First-principles data

wurtzite GaN (space group P6₃mc), nearest-neighbor As_N–V_N pair, charge 0, spin 1/2, about Cs symmetry, nucleus: Ga with 3 N at 1.95 to 1.97 Å and 1 Ga at 2.61 Å, 3.21 Å from the atom with the most spin
functional: PBEsol on HSE06 geometries
remark: the isotropic part lacks core polarization
⁶⁹Ga isotropic hyperfine coupling: 434 MHz
Ga-69 dipolar hyperfine constant A_dip (A∥ = A_iso + 2A_dip): 23.0 MHz